Calculated properties

Q: What does r2SCAN+rVV10 give for titanium nitride (001)/V-terminated aluminium diboride-structured vanadium diboride (0001)?
A: The film–substrate separation is 1.99 Å.

Q: What does r2SCAN+rVV10 give for cadmium(0001)/silicon carbide (11$\bar{2}$0) (4H type)?
A: The film–substrate separation is 2.35 Å.